Simulation summary

luzonite Ga0.75Al0.25As [P-43m] by r2SCAN -> electrons per atom (filled shells, Ga 4s) 1.1, band centre from the valence band top (filled shells, Ga 4s) -6.88 eV, electrons per atom (filled shells, Ga 4p) 1.8, electrons per atom (filled shells, Al 3p) 1.7, electrons per atom (filled shells, As 4s) 1.4, band centre from the valence band top (filled shells, As 4s) -10.93 eV
YNiGe2 [Immm] by r2SCAN -> states at the Fermi level 0.36 per eV per atom